Relaxed structures from a DFT study of an adlayer of dmap on Al-terminated Ni2Al3(10-11)

They can include metastable forms and reference structures, such as a clean host or a free molecule. Learned potentials proposed many of the starting structures, and made any amorphous part.

A slab (Al96C45H108N9Ni48O9), relaxed in rev-vdW-DF2 with the first 80 atoms held:
315
Lattice="14.4624 0 0 -5.5086 13.3723 0 0 0 30" pbc="T T F"
Al 3.022 0.398 6
Al 11.372 2.069 6
Al 5.26 3.741 6
Al -0.852 5.412 6
Al 7.498 7.084 6
Al 1.386 8.755 6
Al 9.737 10.427 6
Al 3.625 12.099 6
Al 5.679 1.039 6.107
Al 8.526 1.554 6.054
Al -0.432 2.711 6.107
Al 2.414 3.226 6.054
Al 7.918 4.382 6.107
Al 10.764 4.897 6.054
Al 1.806 6.054 6.107
Al 4.652 6.569 6.054
Al 10.156 7.725 6.107
Al -1.46 8.24 6.054
Al 4.044 9.397 6.107
Al 6.891 9.912 6.054
Al -2.068 11.068 6.107
Al 0.779 11.583 6.054
Al 6.283 12.74 6.107
Al -5.333 13.255 6.054
Ni 1.365 1.507 7.418
Ni 9.716 3.178 7.418
Ni 3.604 4.85 7.418
Ni -2.508 6.521 7.418
Ni 5.842 8.193 7.418
Ni -0.27 9.864 7.418
Ni 8.081 11.536 7.418
Ni 1.969 13.207 7.418
Ni 10.133 0.478 7.528
Ni 4.022 2.149 7.528
Ni 12.372 3.821 7.528
Ni 6.26 5.492 7.528
Ni 0.148 7.164 7.528
Ni 8.498 8.835 7.528
Ni 2.386 10.507 7.528
Ni -3.725 12.178 7.528
Al 5.819 0.945 8.839
Al -0.292 2.617 8.839
Al 8.058 4.288 8.839
Al 1.946 5.96 8.839
Al 10.296 7.631 8.839
Al 4.184 9.303 8.839
Al -1.928 10.974 8.839
Al 6.423 12.646 8.839
Al 2.973 0.43 8.892
Al 8.477 1.587 8.946
Al 11.324 2.102 8.892
Al 2.365 3.258 8.946
Al 5.212 3.773 8.892
Al 10.716 4.929 8.946
Al -0.9 5.445 8.892
Al 4.604 6.601 8.946
Al 7.45 7.116 8.892
Al -1.508 8.273 8.946
Al 1.338 8.788 8.892
Al 6.843 9.944 8.946
Al 9.689 10.459 8.892
Al 0.73 11.616 8.946
Al 3.577 12.131 8.892
Al -5.381 13.287 8.946
Ni 10.275 0.383 10.257
Ni 4.163 2.054 10.257
Ni 12.514 3.726 10.257
Ni 6.402 5.397 10.257
Ni 0.29 7.069 10.257
Ni 8.64 8.74 10.257
Ni 2.529 10.412 10.257
Ni -3.583 12.083 10.257
Ni 12.932 1.025 10.366
Ni 6.82 2.696 10.366
Ni 0.708 4.368 10.366
Ni 9.058 6.04 10.366
Ni 2.946 7.711 10.366
Ni -3.166 9.383 10.366
Ni 5.185 11.054 10.366
Ni -0.927 12.726 10.366
Al 10.819 4.883 11.639
Al 4.739 6.542 11.618
Al -1.41 8.2 11.648
Al 6.947 9.846 11.581
Al 0.816 11.551 11.639
Al -5.266 13.213 11.604
Al 2.895 0.476 11.704
Al 8.613 1.488 11.709
Al 11.252 2.192 11.651
Al 2.479 3.173 11.688
Al 5.14 3.836 11.663
Al 1.261 8.829 11.692
Al 3.47 12.169 11.676
Al 5.732 0.975 11.809
Al -0.359 2.682 11.79
Al 8.015 4.318 11.754
Al -0.933 5.472 11.75
Al 1.886 5.993 11.767
Al 10.221 7.683 11.827
Al 4.119 9.352 11.793
Al 9.655 10.479 11.767
Al -2.011 11.024 11.819
Al 6.356 12.687 11.751
Al 7.44 7.124 11.86
Ni 8.037 11.588 13.13
Ni 13.122 0.905 13.172
Ni 6.977 2.555 13.167
Ni 9.591 3.213 13.21
Ni 3.493 4.884 13.191
Ni -2.563 6.548 13.168
Ni 3.165 7.592 13.194
Ni -0.341 9.934 13.24
Ni 5.386 10.922 13.201
Ni 1.27 1.624 13.261
Ni 0.895 4.231 13.322
Ni 5.771 8.199 13.252
Ni -2.965 9.256 13.35
Ni -0.744 12.569 13.302
Ni 9.259 5.928 13.384
Ni 1.914 13.37 13.355
Al 11.206 1.806 14.196
Al 5.187 3.59 14.233
Al 7.214 9.695 14.212
Al 3.817 12.33 14.226
Al 3.036 0.427 14.31
Al 11.126 4.577 14.334
Al 5.019 6.267 14.308
Al 1.491 8.807 14.305
Al 1.184 11.406 14.327
Al -5.016 13.068 14.303
Al -0.828 5.364 14.421
Al -1.078 7.989 14.384
Al 2.603 3.13 14.627
Al 7.824 4.363 14.582
Al 1.895 6.095 14.624
Al 9.688 10.434 14.551
Al 6.515 12.626 14.626
Al 5.681 0.906 14.826
Al -0.526 2.569 14.78
Al 7.59 7.115 14.776
Al 10.483 7.554 14.823
Al 4.231 9.336 14.761
Al -1.963 10.983 14.823
Al 8.593 1.67 14.878
O 7.984 3.208 16.059
O 2.494 6.339 16.275
O 11.252 7.365 16.435
H 7.287 9.684 16.407
O 6.824 12.624 16.378
O -0.63 2.027 16.492
O 4.533 9.251 16.522
O 5.608 0.969 16.625
H 4.366 4.593 16.635
O 7.735 7.174 16.57
H 2.158 10.468 16.632
O -1.991 10.981 16.605
H 4.603 12.54 16.56
H 10.733 2.603 16.735
N 2.707 3.324 16.746
H 2.819 12.563 16.733
H 11.401 0.944 16.817
H 4.761 2.844 16.843
H -3.74 9.617 16.758
N 9.006 10.787 16.766
N 9.28 1.056 16.877
H 3.197 1.286 16.868
H 1.44 1.608 16.867
H 0.835 4.306 16.904
H 10.933 4.851 16.89
H 4.844 6.868 16.92
H -0.692 8.445 16.893
H 5.989 5.505 17.023
H 9.29 5.568 17.019
H 9.199 8.73 16.969
H 0.23 9.943 17.043
H 5.656 11.044 16.977
H 0.835 11.912 16.998
H 8.921 12.884 17.014
C 4.086 3.662 17.13
H -1.323 4.439 17.138
H 2.04 8.757 17.087
C 7.624 10.454 17.134
H -3.891 12.137 17.107
C 3.76 12.986 17.096
C 10.612 1.611 17.187
C 2.411 1.951 17.243
C 9.755 9.634 17.243
C 6.591 11.55 17.259
C 1.805 4.311 17.419
C 2.375 9.748 17.429
C -4.953 12.029 17.37
H 7.324 1.248 17.543
C 8.268 3.133 17.47
C 10.263 5.466 17.516
C 2.287 5.743 17.521
C 5.649 6.415 17.522
C -0.509 9.324 17.54
H 9.259 3.552 17.644
C 6.815 7.379 17.636
H 6.385 8.387 17.571
H -1.298 13.134 17.584
C 10.867 6.834 17.698
H -2.553 9.314 17.716
C 3.84 9.7 17.682
C -1.789 10.094 17.707
C 5.219 0.186 17.756
C 8.302 1.67 17.774
C -0.609 2.526 17.825
H 0.312 6.567 17.846
H 4.188 10.718 17.933
C -1.437 3.774 18.009
C 0.667 12.403 17.966
H 0.419 2.779 18.073
H 11.965 3.55 18.14
H 3.241 5.76 18.079
H 10.087 7.476 18.138
H 7.649 9.92 18.101
H 6.275 3.512 18.226
H 4.142 3.809 18.225
H 7.367 4.917 18.222
H -1.557 6.364 18.194
H 3.865 12.76 18.171
H 10.713 1.717 18.284
H 2.423 1.942 18.346
H 9.869 9.669 18.347
H 1.832 10.018 18.338
C 7.305 3.845 18.377
C 1.272 6.498 18.374
H 1.625 12.745 18.371
H 1.676 3.966 18.46
H 10.156 4.965 18.489
H 5.229 6.151 18.503
H -0.113 8.934 18.484
H 9.423 11.977 18.475
H 12.576 0.949 18.551
H 1.621 7.51 18.601
C -2.417 6.832 18.689
H 3.908 7.784 18.651
H 0.28 11.658 18.662
C 6.468 11.949 18.734
H 8.582 1.483 18.832
H -0.167 0.688 18.893
C 13.488 1.456 18.862
H 4.572 1.949 18.895
H -1.134 4.311 18.913
H -2.145 7.873 18.941
H 8.359 8.093 18.935
C 4.108 8.828 18.921
H 5.766 12.776 18.886
C 5.214 1.065 19.031
H 8.17 6.353 18.987
C 7.603 7.296 18.962
C -2.042 10.846 19.033
H -3.079 11.202 18.978
H 6.232 1.443 19.179
H 5.17 8.882 19.229
H -1.425 11.745 19.155
H 7.432 12.23 19.174
H 1.118 5.98 19.333
H 6.086 11.083 19.296
H 7.591 3.639 19.423
H 2.765 0.311 19.805
H 3.257 11.245 19.837
N 11.784 6.086 19.936
N 3.215 9.146 20.047
H 9.718 6.455 20.114
N 4.822 0.346 20.249
N 13.275 2.026 20.195
H 0.524 3.262 20.18
N 6.809 7.457 20.189
H 0.188 9.879 20.202
N -1.93 9.986 20.225
H 6.115 5.468 20.284
H -0.644 5.663 20.28
H 7.417 9.446 20.509
C 3.444 0.613 20.617
C 3.422 10.472 20.602
H 11.628 0.805 20.665
C 10.644 6.597 20.679
H 3.134 7.139 20.662
H -3.98 10.084 20.7
H 3.265 1.693 20.836
C 0.045 2.492 20.803
C -1.503 6.111 20.794
C 6.599 6.22 20.922
H 10.734 7.676 20.928
C -0.637 10.095 20.894
H 0.78 1.666 20.954
H 4.447 10.611 21.02
H 6.748 0.321 21.09
C 12.6 1.099 21.087
H -1.213 7.142 21.1
C 3.294 8.139 21.093
C 7.319 8.501 21.065
C -3 10.234 21.179
H 13.187 0.169 21.279
H 7.547 5.778 21.309
H -0.467 11.109 21.32
C 5.721 0.612 21.36
H 2.699 10.645 21.415
H 3.172 0.034 21.513
H 8.311 8.259 21.51
H 10.548 6.036 21.622
H 4.275 8.132 21.618
H -2.978 11.265 21.602
H 5.731 1.686 21.663
H -1.702 5.521 21.703
H -0.585 9.361 21.713
H -0.169 2.942 21.784
H 5.939 6.409 21.782
H 2.507 8.324 21.842
H 6.611 8.671 21.892
H -2.921 9.529 22.021
H 12.42 1.589 22.055
H 5.418 0.018 22.236

A slab (Al96Ni48), relaxed in rev-vdW-DF2 with the first 80 atoms held:
144
Lattice="14.4624 0 0 -5.5086 13.3723 0 0 0 30" pbc="T T F"
Al 3.022 0.398 6
Al 11.372 2.069 6
Al 5.26 3.741 6
Al -0.852 5.412 6
Al 7.498 7.084 6
Al 1.386 8.755 6
Al 9.737 10.427 6
Al 3.625 12.099 6
Al 5.679 1.039 6.107
Al 8.526 1.554 6.054
Al -0.432 2.711 6.107
Al 2.414 3.226 6.054
Al 7.918 4.382 6.107
Al 10.764 4.897 6.054
Al 1.806 6.054 6.107
Al 4.652 6.569 6.054
Al 10.156 7.725 6.107
Al -1.46 8.24 6.054
Al 4.044 9.397 6.107
Al 6.891 9.912 6.054
Al -2.068 11.068 6.107
Al 0.779 11.583 6.054
Al 6.283 12.74 6.107
Al -5.333 13.255 6.054
Ni 1.365 1.507 7.418
Ni 9.716 3.178 7.418
Ni 3.604 4.85 7.418
Ni -2.508 6.521 7.418
Ni 5.842 8.193 7.418
Ni -0.27 9.864 7.418
Ni 8.081 11.536 7.418
Ni 1.969 13.207 7.418
Ni 10.133 0.478 7.528
Ni 4.022 2.149 7.528
Ni 12.372 3.821 7.528
Ni 6.26 5.492 7.528
Ni 0.148 7.164 7.528
Ni 8.498 8.835 7.528
Ni 2.386 10.507 7.528
Ni -3.725 12.178 7.528
Al 5.819 0.945 8.839
Al -0.292 2.617 8.839
Al 8.058 4.288 8.839
Al 1.946 5.96 8.839
Al 10.296 7.631 8.839
Al 4.184 9.303 8.839
Al -1.928 10.974 8.839
Al 6.423 12.646 8.839
Al 2.973 0.43 8.892
Al 8.477 1.587 8.946
Al 11.324 2.102 8.892
Al 2.365 3.258 8.946
Al 5.212 3.773 8.892
Al 10.716 4.929 8.946
Al -0.9 5.445 8.892
Al 4.604 6.601 8.946
Al 7.45 7.116 8.892
Al -1.508 8.273 8.946
Al 1.338 8.788 8.892
Al 6.843 9.944 8.946
Al 9.689 10.459 8.892
Al 0.73 11.616 8.946
Al 3.577 12.131 8.892
Al -5.381 13.287 8.946
Ni 10.275 0.383 10.257
Ni 4.163 2.054 10.257
Ni 12.514 3.726 10.257
Ni 6.402 5.397 10.257
Ni 0.29 7.069 10.257
Ni 8.64 8.74 10.257
Ni 2.529 10.412 10.257
Ni -3.583 12.083 10.257
Ni 12.932 1.025 10.366
Ni 6.82 2.696 10.366
Ni 0.708 4.368 10.366
Ni 9.058 6.04 10.366
Ni 2.946 7.711 10.366
Ni -3.166 9.383 10.366
Ni 5.185 11.054 10.366
Ni -0.927 12.726 10.366
Al 8.607 1.5 11.647
Al 2.495 3.171 11.647
Al 10.846 4.841 11.647
Al 4.734 6.514 11.647
Al -1.377 8.185 11.647
Al 6.972 9.858 11.646
Al 0.86 11.529 11.647
Al -5.252 13.2 11.647
Al 5.791 0.964 11.722
Al -0.321 2.635 11.72
Al 8.028 4.308 11.722
Al 1.917 5.979 11.722
Al 10.269 7.65 11.72
Al 4.157 9.322 11.72
Al -1.956 10.994 11.722
Al 6.393 12.665 11.723
Al 2.936 0.455 11.775
Al 11.287 2.125 11.776
Al 5.175 3.797 11.778
Al -0.936 5.47 11.777
Al 7.414 7.142 11.775
Al 1.302 8.812 11.777
Al 9.652 10.484 11.777
Al 3.541 12.156 11.778
Ni 13.108 0.907 13.204
Ni 6.996 2.579 13.204
Ni 0.883 4.249 13.204
Ni 9.236 5.921 13.205
Ni 3.122 7.594 13.204
Ni -2.99 9.266 13.203
Ni 5.361 10.935 13.206
Ni -0.749 12.606 13.207
Ni 1.283 1.562 13.279
Ni 9.635 3.234 13.28
Ni 3.522 4.905 13.279
Ni -2.59 6.577 13.277
Ni 5.76 8.248 13.279
Ni -0.352 9.918 13.28
Ni 7.998 11.591 13.279
Ni 1.886 13.262 13.28
Al 8.788 1.378 14.434
Al 2.679 3.049 14.436
Al 11.032 4.721 14.44
Al 4.914 6.392 14.438
Al -1.203 8.066 14.437
Al 7.159 9.733 14.434
Al 1.048 11.402 14.437
Al -5.07 13.079 14.438
Al 3.039 0.385 14.487
Al 5.617 1.081 14.487
Al 11.389 2.055 14.489
Al -0.499 2.755 14.482
Al 5.28 3.729 14.492
Al 7.857 4.424 14.488
Al -0.831 5.404 14.49
Al 1.745 6.094 14.488
Al 7.516 7.071 14.486
Al 10.095 7.768 14.488
Al 1.401 8.738 14.49
Al 3.976 9.441 14.482
Al 9.757 10.415 14.491
Al -2.13 11.109 14.488
Al 3.646 12.089 14.491
Al 6.224 12.78 14.489
